DFT results

We ran r2SCAN meta-GGA on La at the coincidence interface of Mo(110) with Al-terminated α-Al2O3(0001) (one solute atom per 0.77 nm², matched at 11:4 surface cells, rotated by 7.1°, Al2O3 strained by 2.4% and -3.9%) (remark: not checked against measurements; an idealized interface, with no sites tried inside the Al2O3; the cell's two interfaces act on each other across the thin layer; a lower, rearranged form isn't counted) and found that its segregation energy from a substitutional site in bulk Mo (negative if bound) (most stable site) is -4.00 eV.

We ran r2SCAN meta-GGA on Ga at the Σ7 (321)[-111] symmetric tilt grain boundary in bcc Mo (substituting for Mo 2.0 Å from the boundary plane, one solute atom per 0.93 nm²) (remark: this method missed its lab check) and found that its segregation energy from a substitutional site in bulk Mo (negative if bound) is -0.26 eV.

We ran r2SCAN meta-GGA on Sc segregated to the coincidence interface between Mo(001) and TiN(001) (Mo replaced by a solute atom 1.8 Å from the interface, coverage one solute per 0.79 nm², 8 and 9 surface cells matched, relative rotation 45°, TiN strained -0.7% and -0.7%) (remark: not checked against measurements; an idealized interface, with no sites tried inside the TiN) and found that its segregation energy from a substitutional site in bulk Mo (negative if bound) is -0.17 eV.

When Pt segregant at the coincidence interface between Mo(110) and β-Si3N4(0001) (Mo replaced by a solute atom 1.1 Å from the interface, coverage one solute per 1.05 nm², 15 and 2 surface cells matched, relative rotation 19.5°, Si3N4 strained 3.6% and 1.5%) is calculated with r2SCAN meta-GGA (remark: not checked against measurements; an idealized interface, with no sites tried inside the Si3N4), the segregation energy from a substitutional site in bulk Mo (negative if bound) is -1.40 eV.